Computed values

Within PBEsol ΔSCF on r2SCAN+rVV10 geometries, a surface Ru atom (bonded to 9 Ru, and to C of the adsorbate; 0.1 Å above the adsorbate-free surface's top heavy atom) beside the adsorbed product of the step Ni(CO)4 → Ni(CO)3* + CO* on clean Ru(0001) (coverage 0.99 per nm²) (remark: its lab check passed, but had no case like this; the product may have lower forms) is found to have a core-level Ru 3d5/2 binding energy (from the Fermi level, calibrated to one measured line) of 279.90 eV and a core-level Ru 3d5/2 binding-energy shift (relative to the substrate's own line) of -0.10 eV.

Within RPBE ΔSCF on r2SCAN+rVV10 geometries, a surface Ru atom (bonded to 6 Al and 4 Ru, and to Si and Cl of the adsorbate; 0.2 Å above the adsorbate-free surface's top heavy atom) beside reacted SiHCl3 (split into Cl2Si (on Ru), H (on Ru) and Cl (on Al and Ru)) on bare, unpassivated (110) RuAl (coverage 1.00 per nm²) (remark: its lab check passed, but had no case like this; its calibration, in a metal, may not carry over; other products may be lower) is found to have a core-level Ru 3d5/2 binding energy (from the Fermi level, calibrated to one measured line) of 279.00 eV.